Calculated properties

| Crystal | Case | Method | Remark | Result |
|---|---|---|---|---|
| O<sub>2</sub> on clean B3 (zinc-blende) ZnS(110) | coverage 0.82 per nm², intact | HSE06-D3//r2SCAN+rVV10 | the same calculation in r2SCAN+rVV10 missed its lab check | adsorption energy (negative if bound) -0.14 eV |
| HI on Si-precovered (7.9 nm⁻²), Si-terminated TaSi<sub>2</sub>(10-12) | 1.53 nm² cell | RPBE//rev-vdW-DF2 | the same calculation in rev-vdW-DF2 missed its lab check on clean surfaces | adsorption energy (negative if bound) 0.12 eV; change in adsorption energy from the clean surface (positive if weaker) 0.08 eV |